Relaxed structures from a DFT study of CH on Se's site in free-standing monolayer GaSe

They can include metastable forms and reference structures, such as a clean host or a free molecule. Learned potentials proposed many of the starting structures, and made any amorphous part.

A slab (CGa72HSe71, charge +2, net moment 1 μB), relaxed in HSE06:
145
Lattice="22.6561 0 0 -11.328 19.6207 0 0 0 21" pbc="T T F"
Se -0.06 2.312 7.824
Se -1.984 5.58 7.891
Se 1.896 5.599 7.934
Se -0.012 8.815 8.003
Se 3.845 2.107 8.143
Se 7.582 2.159 8.119
Se 11.33 2.178 8.147
Se 18.795 2.158 8.051
Se 5.693 5.454 8.062
Se 9.438 5.452 8.135
Se 13.183 5.46 8.132
Se 16.927 5.477 8.085
Se 7.56 8.744 8.141
Se -3.825 8.793 8.078
Se 3.806 8.781 8.07
Se 15.065 8.755 8.129
Se -5.693 12.043 8.148
Se -1.892 12.038 8.117
Se 1.914 12.039 8.12
Se 15.08 2.181 8.15
Se 11.31 8.742 8.159
Se 5.702 12.042 8.181
Se 9.446 12.027 8.21
Se 13.194 12.028 8.195
Se -7.586 15.316 8.241
Se -3.773 15.274 8.171
Se 0.026 15.283 8.156
Se 3.825 15.294 8.192
Se -5.633 18.509 8.16
Se -1.861 18.528 8.161
Se 1.922 18.538 8.169
Se 5.72 18.544 8.206
Se 7.624 15.342 8.265
Se 11.332 15.305 8.272
Se -9.469 18.594 8.336
Se 9.606 18.673 8.495
Ga 1.9 3.389 8.826
Ga 20.685 3.396 8.939
Ga -0.079 6.625 9.068
Ga 5.73 3.298 9.239
Ga 16.95 3.31 9.249
Ga 3.816 6.593 9.164
Ga 18.809 6.608 9.18
Ga -1.904 9.849 9.223
Ga 1.892 9.844 9.221
Ga 11.354 0.005 9.314
Ga 15.124 0.01 9.327
Ga 9.45 3.274 9.295
Ga 13.195 3.289 9.302
Ga 7.56 6.557 9.273
Ga 11.309 6.556 9.302
Ga 15.051 6.575 9.273
Ga 5.68 9.84 9.292
Ga 9.434 9.824 9.33
Ga 13.19 9.829 9.32
Ga 16.948 9.854 9.275
Ga -3.779 13.09 9.306
Ga 0.012 13.097 9.288
Ga 3.793 13.104 9.322
Ga 15.088 13.096 9.346
Ga -1.866 16.351 9.32
Ga 1.912 16.361 9.329
Ga -3.741 19.613 9.311
Ga 18.879 0.059 9.368
Ga 0.169 0.407 9.353
Ga 7.574 13.119 9.373
Ga 11.325 13.09 9.388
Ga -5.64 16.343 9.355
Ga 5.69 16.373 9.385
Ga -7.477 19.542 9.37
Ga 9.494 16.382 9.483
Ga 13.2 16.354 9.452
H -0.638 1.868 11.139
C 0.325 1.337 11.172
Ga 1.774 2.763 11.356
Ga 20.299 3.579 11.387
Ga -0.068 6.51 11.515
Ga 3.732 6.431 11.615
Ga 5.683 3.259 11.691
Ga 16.923 3.321 11.72
Ga 7.524 6.527 11.733
Ga 15.049 6.567 11.731
Ga 18.795 6.6 11.65
Ga -1.879 9.789 11.681
Ga 1.88 9.778 11.676
Ga 16.965 9.819 11.732
Ga 0.016 13.062 11.745
Ga 11.353 0 11.771
Ga 15.117 0.004 11.786
Ga 18.862 0.053 11.814
Ga 9.43 3.268 11.755
Ga 13.19 3.289 11.759
Ga 11.297 6.543 11.761
Ga 5.632 9.758 11.75
Ga 9.416 9.791 11.788
Ga 13.193 9.803 11.779
Ga -3.757 13.049 11.763
Ga 11.321 13.038 11.848
Ga 15.115 13.039 11.803
Ga 3.775 13.064 11.779
Ga 7.54 13.055 11.833
Ga -5.615 16.309 11.814
Ga -1.857 16.333 11.777
Ga 1.906 16.345 11.787
Ga 5.675 16.354 11.841
Ga -7.448 19.503 11.826
Ga -3.732 19.603 11.771
Ga 13.233 16.231 11.907
Ga 9.465 16.271 11.931
Se 1.724 5.08 12.417
Ga -11.18 19.499 12.414
Se 3.68 2.147 12.722
Se 5.591 5.413 12.847
Se -1.917 5.466 12.781
Se 0.006 8.611 12.785
Se 3.703 8.588 12.826
Se -3.775 8.717 12.848
Se 7.52 2.173 12.904
Se 11.318 2.185 12.921
Se 15.108 2.206 12.912
Se 18.929 2.283 12.884
Se 9.4 5.443 12.906
Se 13.194 5.462 12.914
Se 16.971 5.488 12.863
Se 7.513 8.682 12.916
Se 11.308 8.707 12.935
Se 15.098 8.72 12.911
Se -1.862 11.935 12.886
Se 1.884 11.927 12.889
Se 5.633 11.931 12.936
Se -5.641 11.961 12.933
Se -3.729 15.218 12.943
Se 0.023 15.232 12.927
Se -1.854 18.522 12.929
Se 1.91 18.535 12.939
Se 9.422 11.954 12.98
Se 13.226 11.962 12.97
Se -7.492 15.203 12.994
Se 3.78 15.245 12.958
Se 7.535 15.237 13.031
Se -5.576 18.488 12.992
Se 5.687 18.564 12.986
Se 11.345 15.2 13.084
Se 9.41 18.538 13.081
Se -9.251 18.391 13.176

A slab (CGa72HSe71, charge +1, net moment 2 μB), relaxed in HSE06:
145
Lattice="22.6561 0 0 -11.328 19.6207 0 0 0 21" pbc="T T F"
Se -0.001 8.75 7.825
Se -9.446 18.509 7.819
Se -5.653 18.516 7.839
Se 5.649 18.516 7.835
Se 9.441 18.508 7.818
Se -0.001 2.149 7.895
Se 3.789 2.162 7.947
Se 7.565 2.175 7.857
Se 11.326 2.18 7.866
Se 15.088 2.175 7.856
Se 18.861 2.16 7.941
Se -1.896 5.474 7.915
Se 1.894 5.474 7.912
Se 5.68 5.461 7.858
Se 9.444 5.452 7.869
Se 13.208 5.452 7.867
Se 16.971 5.46 7.857
Se -3.783 8.735 7.859
Se 3.78 8.735 7.86
Se 7.555 8.727 7.87
Se 11.326 8.723 7.873
Se 15.097 8.727 7.869
Se -5.67 11.991 7.869
Se -1.892 11.995 7.865
Se 1.889 11.995 7.865
Se 5.666 11.992 7.869
Se 9.439 11.99 7.87
Se 13.212 11.99 7.87
Se 11.326 15.249 7.854
Se -7.553 15.254 7.865
Se -3.775 15.256 7.862
Se -0.001 15.261 7.863
Se 3.772 15.256 7.859
Se 7.55 15.254 7.863
Se -1.887 18.529 7.863
Se 1.884 18.528 7.861
Ga 20.761 3.275 8.948
Ga 1.889 3.278 8.951
Ga 5.715 3.291 9.01
Ga 9.448 3.274 9.023
Ga 13.205 3.274 9.022
Ga 16.938 3.289 9.006
Ga 11.326 6.548 9.028
Ga 0 6.618 9.014
Ga 3.82 6.574 9.013
Ga 7.572 6.555 9.023
Ga 15.079 6.555 9.022
Ga 18.832 6.574 9.012
Ga -1.889 9.823 9.014
Ga 1.887 9.823 9.015
Ga 5.673 9.821 9.026
Ga 9.443 9.818 9.029
Ga 13.209 9.817 9.028
Ga 16.98 9.82 9.025
Ga -3.782 13.081 9.022
Ga -0.001 13.085 9.02
Ga 3.779 13.083 9.022
Ga 7.554 13.08 9.026
Ga 11.326 13.078 9.024
Ga 15.098 13.078 9.026
Ga -5.662 16.339 9.014
Ga -1.889 16.346 9.019
Ga 1.887 16.346 9.018
Ga 5.658 16.339 9.013
Ga 9.442 16.339 9.01
Ga 13.209 16.338 9.01
Ga -7.555 19.534 9.005
Ga 7.55 19.533 9.003
Ga -3.776 19.61 9.013
Ga -0.001 19.618 9.019
Ga 3.773 19.608 9.012
Ga 11.325 19.518 9.05
Ga 11.327 -0.002 11.475
Ga -0.003 0.224 11.479
Ga 5.679 3.291 11.466
Ga 9.439 3.272 11.481
Ga 13.215 3.272 11.48
Ga 16.975 3.29 11.463
Ga 3.799 6.54 11.468
Ga 11.326 6.547 11.485
Ga 18.853 6.54 11.467
Ga 0 6.594 11.457
Ga 7.567 6.553 11.481
Ga 15.085 6.552 11.479
Ga -1.887 9.814 11.474
Ga 1.884 9.814 11.474
Ga 5.666 9.814 11.484
Ga 9.442 9.82 11.486
Ga 13.21 9.819 11.486
Ga 16.986 9.813 11.483
Ga -3.782 13.081 11.478
Ga -0.001 13.082 11.476
Ga 3.779 13.082 11.478
Ga 7.558 13.091 11.483
Ga 11.326 13.089 11.481
Ga 15.094 13.089 11.483
Ga -5.668 16.344 11.473
Ga -1.891 16.348 11.476
Ga 1.889 16.348 11.475
Ga 5.664 16.345 11.471
Ga 9.461 16.384 11.469
Ga 13.191 16.384 11.469
Ga -7.566 19.547 11.461
Ga 7.561 19.548 11.458
Ga -3.782 19.612 11.47
Ga 3.78 19.611 11.469
Ga -1.647 3.12 11.57
Ga 1.644 3.122 11.572
C -0.002 2.138 12.083
Se 3.714 2.173 12.471
Se 18.937 2.17 12.47
Se -1.863 5.392 12.501
Se 1.861 5.391 12.505
Se 7.536 2.176 12.625
Se 11.327 2.178 12.632
Se 15.119 2.176 12.622
Se 9.439 5.449 12.638
Se 13.214 5.449 12.637
Se 16.986 5.449 12.626
Se 5.666 5.451 12.629
Se -3.767 8.707 12.627
Se -0.002 8.728 12.648
Se 3.764 8.707 12.628
Se 7.551 8.723 12.639
Se 11.326 8.723 12.64
Se 15.102 8.723 12.638
Se -5.668 11.992 12.634
Se -1.891 11.987 12.627
Se 1.888 11.987 12.627
Se 5.665 11.994 12.635
Se 9.44 11.998 12.639
Se 13.211 11.998 12.639
Se -7.57 15.282 12.619
Se -3.781 15.26 12.629
Se -0.001 15.261 12.63
Se 3.777 15.261 12.631
Se 7.565 15.283 12.62
Se 11.326 15.274 12.629
Se -5.667 18.527 12.631
Se -1.892 18.533 12.626
Se 1.891 18.532 12.626
Se 5.663 18.527 12.632
Se -9.485 18.577 12.608
Se 9.48 18.579 12.607
H -0.003 2.151 13.182

A slab (CGa72HSe71, charge +1), relaxed in HSE06:
145
Lattice="22.6561 0 0 -11.328 19.6207 0 0 0 21" pbc="T T F"
Se -0.118 2.112 7.702
Se 3.895 2.107 7.787
Se 7.566 2.182 7.846
Se 11.336 2.181 7.849
Se 15.106 2.18 7.847
Se 18.884 2.185 7.84
Se -1.92 5.451 7.808
Se 5.699 5.47 7.802
Se 9.457 5.454 7.848
Se 16.981 5.451 7.84
Se 1.885 5.589 7.787
Se -3.785 8.724 7.848
Se -0.011 8.734 7.828
Se 3.785 8.73 7.846
Se 7.564 8.732 7.848
Se -1.892 11.995 7.843
Se 1.888 11.99 7.843
Se 5.669 11.996 7.849
Se -7.553 15.25 7.848
Se 11.324 15.25 7.84
Se -3.774 15.254 7.843
Se 0 15.26 7.847
Se 3.776 15.26 7.846
Se 7.553 15.262 7.847
Se -9.455 18.501 7.808
Se -5.657 18.514 7.828
Se -1.887 18.53 7.843
Se 1.888 18.53 7.846
Se 5.664 18.53 7.833
Se 9.447 18.53 7.84
Se 13.22 5.45 7.853
Se 11.334 8.723 7.855
Se 15.102 8.721 7.854
Se -5.667 11.988 7.853
Se 9.442 11.993 7.853
Se 13.216 11.988 7.854
Ga 1.873 3.261 8.016
Ga 5.731 3.33 8.985
Ga 9.466 3.276 9.004
Ga 13.226 3.271 9.008
Ga 16.99 3.271 9
Ga 20.717 3.312 9.038
Ga 11.346 6.548 9.01
Ga 15.103 6.543 9.009
Ga 18.851 6.547 8.998
Ga -0.11 6.58 8.99
Ga 3.862 6.568 8.985
Ga 7.593 6.563 8.997
Ga -1.907 9.825 8.998
Ga 1.88 9.82 8.995
Ga 5.683 9.829 9.004
Ga 9.457 9.821 9.01
Ga 13.221 9.813 9.013
Ga 16.984 9.813 9.011
Ga -3.78 13.078 9.005
Ga -0.003 13.082 9
Ga 3.777 13.085 9.002
Ga 7.558 13.088 9.008
Ga 11.331 13.077 9.009
Ga 15.102 13.071 9.011
Ga -5.66 16.326 8.998
Ga -1.888 16.346 9
Ga 9.441 16.347 9
Ga 13.208 16.321 8.997
Ga 1.89 16.351 9.001
Ga 5.664 16.355 8.999
Ga -7.572 19.505 8.99
Ga -3.771 19.608 8.995
Ga 0.005 19.618 9.002
Ga 3.781 19.617 8.999
Ga 7.546 19.617 8.997
Ga 11.339 19.555 9.038
Ga 5.682 3.322 11.438
Ga 3.83 6.528 11.439
Ga -0.084 6.551 11.444
Ga 1.877 9.81 11.448
Ga -7.585 19.542 11.444
Ga -3.781 19.611 11.448
Ga 11.331 -0.002 11.458
Ga 15.113 -0.002 11.457
Ga 18.884 0.002 11.452
Ga -0.009 0.256 11.482
Ga -1.67 3.134 11.482
Ga 9.452 3.274 11.461
Ga 13.234 3.268 11.466
Ga 17.033 3.265 11.456
Ga 11.346 6.546 11.467
Ga 15.111 6.539 11.466
Ga 18.884 6.508 11.457
Ga 7.583 6.558 11.458
Ga -1.902 9.814 11.456
Ga 5.673 9.818 11.461
Ga 9.454 9.822 11.467
Ga 13.223 9.814 11.471
Ga 16.992 9.804 11.468
Ga -3.781 13.077 11.462
Ga -0.003 13.079 11.458
Ga 3.776 13.083 11.458
Ga 7.56 13.096 11.466
Ga 11.331 13.086 11.466
Ga 15.099 13.083 11.468
Ga -5.667 16.336 11.456
Ga -1.891 16.348 11.458
Ga 1.89 16.351 11.458
Ga 5.667 16.358 11.457
Ga 9.456 16.387 11.456
Ga 13.19 16.369 11.457
C -0.082 2.132 12.217
Ga 1.595 3.101 12.224
Se 3.763 2.15 12.545
Se 1.856 5.453 12.545
Se 7.524 2.184 12.591
Se 11.329 2.179 12.614
Se 15.131 2.179 12.607
Se 18.949 2.184 12.569
Se -1.874 5.383 12.586
Se 13.224 5.447 12.621
Se 17 5.441 12.616
Se 5.678 5.458 12.624
Se 9.445 5.451 12.616
Se -3.767 8.697 12.607
Se -0.005 8.71 12.601
Se 3.766 8.693 12.591
Se 7.556 8.724 12.616
Se 11.332 8.722 12.624
Se 15.108 8.717 12.624
Se -5.664 11.99 12.619
Se -1.889 11.986 12.614
Se 1.888 11.98 12.608
Se 5.664 11.991 12.614
Se 9.442 11.998 12.621
Se 13.215 11.995 12.624
Se -7.567 15.279 12.606
Se -3.78 15.26 12.614
Se -0.002 15.259 12.61
Se 3.779 15.26 12.61
Se 7.565 15.283 12.607
Se 11.325 15.272 12.616
Se -5.675 18.531 12.601
Se -1.897 18.535 12.608
Se 1.889 18.532 12.61
Se 5.67 18.534 12.612
Se -9.491 18.576 12.586
Se 9.479 18.588 12.569
H -0.268 2.024 13.298

A slab (CGa72HSe71, net moment 1 μB), relaxed in HSE06:
145
Lattice="22.6561 0 0 -11.328 19.6207 0 0 0 21" pbc="T T F"
Se 0.033 2.161 7.823
Se 3.785 2.176 7.813
Se 7.557 2.178 7.846
Se 15.1 2.174 7.838
Se 1.908 5.446 7.812
Se 5.672 5.446 7.843
Se 16.983 5.456 7.828
Se -3.773 8.727 7.838
Se 0.01 8.732 7.821
Se -1.882 11.988 7.846
Se 1.897 11.99 7.845
Se -7.548 15.258 7.846
Se -3.769 15.256 7.842
Se 0.006 15.257 7.845
Se 3.781 15.254 7.845
Se 11.336 15.256 7.843
Se -9.432 18.526 7.813
Se -5.655 18.526 7.832
Se -1.881 18.527 7.842
Se 1.893 18.527 7.846
Se 5.659 18.516 7.821
Se 9.454 18.516 7.811
Se 11.33 2.179 7.851
Se 18.866 2.16 7.909
Se 9.443 5.448 7.852
Se 13.215 5.448 7.854
Se -1.878 5.473 7.909
Se 3.785 8.718 7.85
Se 7.558 8.717 7.854
Se 11.331 8.719 7.856
Se 15.105 8.722 7.854
Se -5.661 11.989 7.851
Se 5.672 11.986 7.852
Se 9.446 11.988 7.854
Se 13.22 11.989 7.852
Se 7.559 15.255 7.85
Ga -1.848 3.247 8.878
Ga 3.778 -0.001 8.983
Ga 1.932 3.279 9.024
Ga 5.656 3.26 8.992
Ga 9.437 3.266 9.004
Ga 13.214 3.266 9.004
Ga 16.957 3.289 8.995
Ga 3.781 6.529 8.994
Ga 7.552 6.535 9.004
Ga 11.324 6.539 9.008
Ga 15.098 6.544 9.002
Ga 0.072 6.57 8.991
Ga 18.846 6.561 8.995
Ga -5.661 9.814 9.004
Ga -1.875 9.808 8.994
Ga 1.898 9.811 8.995
Ga 5.67 9.807 9.007
Ga 9.441 9.81 9.008
Ga 13.215 9.814 9.008
Ga -7.55 13.085 9.004
Ga -3.77 13.082 8.999
Ga 0.008 13.078 8.998
Ga 3.784 13.076 9.001
Ga 7.558 13.078 9.007
Ga 11.333 13.084 9.004
Ga -1.884 16.348 8.997
Ga 1.894 16.345 8.998
Ga 5.668 16.342 8.995
Ga -9.435 16.363 8.992
Ga -5.658 16.353 8.994
Ga 9.452 16.352 8.994
Ga 7.563 19.543 8.99
Ga -3.775 19.615 8.994
Ga 0.002 19.616 8.999
Ga 3.785 19.61 8.994
Ga 11.343 19.579 9.024
Ga 3.768 0.005 11.443
Ga 5.612 3.255 11.449
Ga 16.996 3.288 11.444
Ga 0.065 6.549 11.441
Ga 18.867 6.529 11.444
Ga -9.453 16.403 11.449
Ga -5.663 16.357 11.45
Ga -3.781 19.617 11.45
Ga 7.577 19.56 11.441
Ga 0.022 0.259 11.465
Ga 1.675 3.121 11.464
Ga 9.428 3.265 11.46
Ga 13.224 3.264 11.461
Ga 3.753 6.493 11.452
Ga 7.544 6.531 11.46
Ga 11.324 6.538 11.464
Ga 15.103 6.541 11.46
Ga -5.655 9.807 11.461
Ga -1.873 9.801 11.451
Ga 1.895 9.803 11.454
Ga 5.663 9.799 11.463
Ga 9.44 9.811 11.465
Ga 13.216 9.816 11.464
Ga -7.553 13.094 11.46
Ga -3.771 13.081 11.455
Ga 0.008 13.076 11.454
Ga 3.785 13.076 11.457
Ga 7.561 13.088 11.463
Ga 11.332 13.093 11.46
Ga -1.885 16.349 11.454
Ga 1.896 16.346 11.454
Ga 5.674 16.349 11.454
Ga 9.47 16.395 11.452
Ga 0.002 19.617 11.455
Ga 3.792 19.613 11.451
Ga -1.612 3.111 11.565
C 0.041 2.157 12.092
Se 18.951 2.176 12.467
Se -1.849 5.391 12.467
Se 3.714 2.175 12.579
Se 7.529 2.177 12.597
Se 11.331 2.176 12.607
Se 15.13 2.175 12.606
Se 1.87 5.377 12.583
Se 5.655 5.435 12.604
Se 9.437 5.445 12.614
Se 13.221 5.446 12.612
Se 16.998 5.447 12.617
Se -3.759 8.701 12.606
Se 0.007 8.714 12.612
Se 3.77 8.692 12.598
Se 7.553 8.713 12.615
Se 11.331 8.719 12.616
Se 15.11 8.719 12.612
Se -5.659 11.99 12.607
Se -1.882 11.982 12.602
Se 1.895 11.984 12.607
Se 5.67 11.987 12.611
Se 9.447 11.994 12.615
Se 13.22 11.996 12.614
Se -7.561 15.283 12.597
Se -3.774 15.26 12.605
Se 0.006 15.258 12.605
Se 3.785 15.258 12.607
Se 7.573 15.28 12.598
Se 11.337 15.276 12.604
Se -5.666 18.532 12.599
Se -1.886 18.53 12.605
Se 1.899 18.531 12.602
Se 5.673 18.528 12.612
Se -9.467 18.587 12.579
Se 9.494 18.583 12.583
H 0.006 2.176 13.189

A slab (CGa72HSe71, net moment 1 μB), relaxed in HSE06:
145
Lattice="22.6561 0 0 -11.328 19.6207 0 0 0 21" pbc="T T F"
Se -0.027 2.164 7.825
Se 7.561 2.177 7.839
Se 15.104 2.18 7.848
Se 18.876 2.178 7.813
Se -1.904 5.448 7.811
Se 16.988 5.449 7.843
Se 5.677 5.458 7.827
Se -0.006 8.735 7.821
Se 3.777 8.73 7.839
Se -1.892 11.993 7.846
Se 1.887 11.991 7.848
Se -3.776 15.256 7.846
Se -0.002 15.26 7.847
Se 3.773 15.259 7.844
Se 7.552 15.26 7.848
Se 11.325 15.258 7.844
Se -9.45 18.518 7.811
Se -5.654 18.519 7.821
Se -1.889 18.53 7.848
Se 1.885 18.529 7.844
Se 5.66 18.528 7.833
Se 9.436 18.528 7.813
Se 3.794 2.163 7.909
Se 11.33 2.181 7.853
Se 1.882 5.475 7.909
Se 9.445 5.451 7.855
Se 13.217 5.45 7.853
Se -3.781 8.72 7.851
Se 7.555 8.725 7.855
Se 11.33 8.721 7.857
Se 15.103 8.72 7.855
Se -5.668 11.989 7.853
Se 5.666 11.992 7.853
Se 9.44 11.992 7.854
Se 13.215 11.99 7.855
Se -7.555 15.257 7.852
Ga 1.853 3.25 8.884
Ga 18.883 0.002 8.984
Ga 5.703 3.291 8.994
Ga 9.447 3.268 9.005
Ga 13.223 3.269 9.006
Ga 17.005 3.262 8.992
Ga 20.728 3.282 9.023
Ga 7.562 6.546 9.002
Ga 11.336 6.542 9.009
Ga 15.109 6.538 9.005
Ga 18.88 6.531 8.994
Ga -0.068 6.572 8.99
Ga 3.814 6.564 8.994
Ga -5.665 9.809 9.008
Ga -1.893 9.814 8.996
Ga 1.879 9.811 8.995
Ga 5.666 9.817 9.005
Ga 9.445 9.817 9.009
Ga 13.219 9.812 9.01
Ga -7.553 13.08 9.008
Ga -3.78 13.078 9.003
Ga -0.004 13.081 9
Ga 3.775 13.084 9.001
Ga 7.554 13.087 9.006
Ga 11.328 13.086 9.005
Ga -5.664 16.345 8.996
Ga -1.89 16.347 9
Ga 1.888 16.351 8.999
Ga 5.663 16.355 8.995
Ga 9.44 16.366 8.992
Ga 13.208 16.355 8.995
Ga -7.559 19.547 8.99
Ga -3.78 19.613 8.995
Ga 0.002 19.618 9.001
Ga 3.779 19.617 8.995
Ga 11.318 19.581 9.023
Ga 18.893 0.008 11.444
Ga 5.666 3.291 11.443
Ga 17.048 3.257 11.449
Ga 3.795 6.531 11.443
Ga -0.062 6.552 11.441
Ga 9.457 16.406 11.45
Ga -7.573 19.561 11.441
Ga 11.33 -0.002 11.457
Ga 15.113 -0.001 11.451
Ga -0.019 0.261 11.463
Ga -1.672 3.124 11.463
Ga 9.437 3.267 11.462
Ga 13.233 3.267 11.462
Ga -3.749 6.495 11.452
Ga 7.557 6.543 11.46
Ga 11.337 6.54 11.465
Ga 15.117 6.533 11.461
Ga -5.658 9.802 11.464
Ga -1.89 9.805 11.455
Ga 1.878 9.803 11.452
Ga 5.659 9.809 11.462
Ga 9.444 9.818 11.465
Ga 13.221 9.813 11.467
Ga -7.557 13.09 11.464
Ga -3.78 13.078 11.459
Ga -0.004 13.079 11.456
Ga 3.775 13.083 11.457
Ga 7.558 13.097 11.462
Ga 11.328 13.095 11.461
Ga -1.892 16.348 11.456
Ga -9.466 16.397 11.453
Ga -5.67 16.351 11.455
Ga 1.89 16.352 11.456
Ga 5.667 16.359 11.451
Ga -3.787 19.616 11.452
Ga 1.615 3.113 11.57
C -0.037 2.159 12.092
Se 3.71 2.178 12.466
Se 1.853 5.394 12.466
Se 7.53 2.178 12.607
Se 11.33 2.179 12.609
Se 15.132 2.18 12.598
Se 18.947 2.178 12.58
Se -1.865 5.379 12.583
Se 5.662 5.449 12.618
Se 9.44 5.448 12.612
Se 13.223 5.447 12.615
Se 17.005 5.438 12.605
Se -3.765 8.694 12.599
Se -0.003 8.716 12.613
Se 3.763 8.703 12.607
Se 7.55 8.721 12.612
Se 11.329 8.721 12.617
Se 15.108 8.715 12.616
Se -5.666 11.99 12.613
Se -1.891 11.986 12.608
Se 1.887 11.984 12.604
Se 5.664 11.993 12.609
Se 9.441 11.998 12.615
Se 13.214 11.997 12.616
Se -7.569 15.283 12.599
Se -3.781 15.261 12.608
Se -0.001 15.26 12.608
Se 3.778 15.262 12.607
Se 7.565 15.285 12.598
Se 11.324 15.278 12.605
Se -5.669 18.531 12.613
Se -1.895 18.533 12.604
Se 1.89 18.532 12.607
Se 5.671 18.535 12.6
Se -9.49 18.586 12.583
Se 9.472 18.59 12.58
H -0.006 2.176 13.189

A slab (CGa72HSe71, charge -1), relaxed in HSE06:
145
Lattice="22.6561 0 0 -11.328 19.6207 0 0 0 21" pbc="T T F"
Se -0.002 2.179 7.737
Se 3.765 2.18 7.835
Se 18.887 2.181 7.836
Se -1.887 5.441 7.837
Se 1.882 5.441 7.836
Se -0.003 8.722 7.848
Se -9.447 18.536 7.836
Se -5.664 18.528 7.846
Se 5.66 18.528 7.846
Se 9.444 18.537 7.836
Se 7.546 2.18 7.861
Se 11.327 2.18 7.866
Se 15.107 2.18 7.862
Se 5.658 5.447 7.855
Se 9.437 5.449 7.868
Se 13.216 5.449 7.869
Se 16.995 5.447 7.858
Se -3.777 8.715 7.865
Se 3.772 8.715 7.862
Se 7.549 8.719 7.868
Se 11.327 8.72 7.872
Se 15.104 8.719 7.87
Se -5.667 11.989 7.87
Se -1.891 11.99 7.862
Se 1.886 11.99 7.861
Se 5.663 11.989 7.867
Se 9.439 11.991 7.869
Se 13.214 11.991 7.87
Se -7.557 15.262 7.864
Se -3.777 15.258 7.861
Se -0.002 15.259 7.863
Se 3.774 15.259 7.86
Se 7.553 15.263 7.863
Se 11.326 15.264 7.857
Se -1.889 18.529 7.86
Se 1.885 18.529 7.86
Ga -0.002 0.049 9.016
Ga 3.762 0.006 8.996
Ga 18.89 0.006 8.996
Ga -1.846 3.245 9.017
Ga 1.842 3.244 9.016
Ga 5.632 3.258 9.004
Ga 9.43 3.264 9.016
Ga 13.222 3.264 9.017
Ga 17.02 3.258 9.006
Ga -3.754 6.519 9.008
Ga -0.002 6.525 8.997
Ga 3.75 6.519 9.005
Ga 7.537 6.531 9.014
Ga 11.326 6.535 9.019
Ga 15.115 6.532 9.017
Ga -5.657 9.805 9.02
Ga -1.884 9.803 9.01
Ga 1.88 9.802 9.009
Ga 5.654 9.805 9.017
Ga 9.435 9.811 9.02
Ga 13.218 9.811 9.021
Ga -7.553 13.089 9.019
Ga -3.776 13.08 9.016
Ga -0.002 13.077 9.014
Ga 3.773 13.08 9.014
Ga 7.55 13.089 9.017
Ga 11.326 13.094 9.016
Ga -9.447 16.381 9.007
Ga -5.668 16.358 9.009
Ga -1.892 16.35 9.013
Ga 1.888 16.351 9.012
Ga 5.665 16.358 9.008
Ga 9.444 16.38 9.006
Ga -3.787 19.617 9.007
Ga -0.002 19.618 9.013
Ga 3.783 19.618 9.008
Ga 3.751 0.013 11.455
Ga 7.535 -0.001 11.463
Ga 15.117 -0.001 11.464
Ga 18.902 0.012 11.455
Ga -0.001 0.311 11.475
Ga -1.619 3.113 11.475
Ga 1.617 3.113 11.475
Ga 5.594 3.255 11.459
Ga 9.421 3.262 11.471
Ga 13.231 3.262 11.472
Ga 17.059 3.254 11.462
Ga -3.731 6.487 11.464
Ga -0.002 6.512 11.456
Ga 3.728 6.487 11.46
Ga 7.53 6.528 11.469
Ga 11.326 6.534 11.475
Ga 15.122 6.528 11.472
Ga -5.652 9.798 11.476
Ga -1.882 9.797 11.467
Ga 1.879 9.796 11.465
Ga 5.648 9.798 11.472
Ga 9.433 9.812 11.475
Ga 13.219 9.812 11.477
Ga -7.557 13.097 11.475
Ga -3.777 13.08 11.472
Ga -0.002 13.076 11.47
Ga 3.773 13.08 11.47
Ga 7.553 13.097 11.473
Ga 11.326 13.102 11.472
Ga -9.464 16.416 11.462
Ga -5.673 16.363 11.465
Ga -1.893 16.352 11.469
Ga 1.89 16.352 11.469
Ga 5.67 16.362 11.464
Ga 9.46 16.416 11.462
Ga -0.002 19.619 11.469
C -0.001 2.179 12.168
Se 3.696 2.184 12.581
Se 7.52 2.18 12.607
Se 11.326 2.179 12.617
Se 15.132 2.18 12.608
Se 18.957 2.183 12.582
Se -1.854 5.379 12.584
Se 1.851 5.379 12.582
Se 5.643 5.438 12.613
Se 9.431 5.446 12.62
Se 13.221 5.446 12.622
Se 17.009 5.437 12.615
Se -3.763 8.692 12.611
Se -0.001 8.707 12.614
Se 3.76 8.692 12.608
Se 7.544 8.714 12.62
Se 11.326 8.719 12.624
Se 15.108 8.714 12.624
Se -5.666 11.99 12.621
Se -1.89 11.984 12.619
Se 1.887 11.984 12.618
Se 5.662 11.989 12.618
Se 9.439 11.997 12.622
Se 13.213 11.997 12.623
Se -7.57 15.286 12.61
Se -3.782 15.262 12.619
Se -0.002 15.26 12.618
Se 3.779 15.262 12.617
Se 7.566 15.285 12.608
Se 11.326 15.282 12.615
Se -5.676 18.537 12.612
Se -1.894 18.533 12.617
Se 1.89 18.533 12.617
Se 5.673 18.536 12.612
Se -9.484 18.596 12.583
Se 9.481 18.595 12.582
H 0 2.18 13.263
